Calculated properties

With B1WC, we obtain for ordered BeSe0.75S0.25 (Amm2) an energy of mixing from BeS and BeSe in the P42/mnm structure of 10.22 meV/atom.